Compound	Space group	Case	Theory	ε⊥ (normal to the (0001) plane) [%]
Li2AgHF2	P-3m1, #164	-1.5% isotropic strain within the (0001) plane	DFT-PBEsol	0.738
Ni2CuSn	R3m	-2% biaxial strain in the (0001) plane	DFT-PBEsol	1.817
4H-ZnSe	P63mc	+1.2% biaxial strain in the (0001) plane	DFT-PBEsol	-0.735
Si5C3Ge2	R3m, #160	+3% isotropic strain within the (0001) plane	DFT-PBE	-2.158
NbMnSi	P-62m, #189	-3% isotropic strain within the (0001) plane	DFT-PBEsol	4.887
InGaAsSb	R3m, #160	-1.5% isotropic strain within the (0001) plane	DFT-PBE	0.864
RhCo2	P-3m1, #164	+2% isotropic strain within the (0001) plane	DFT-PBEsol	-1.318
2H-tungsten diselenide	P6_3/mmc, #194	-2.25% isotropic strain within the (0001) plane	PBE+D3(BJ)	0.903
InGaAlP3	P3m1	-1% biaxial strain in the (0001) plane	DFT-PBE	0.498
NbP (niobium phosphide)	P-6m2, #187	-1.5% isotropic strain within the (0001) plane	DFT-PBEsol	1.144
CsK2	P6_3/mmc, #194	-2% isotropic strain within the (0001) plane	DFT (LDA)	1.405
CoNi2Cu2	R3m, #160	-0.75% isotropic strain within the (0001) plane	DFT (r2SCAN)	0.452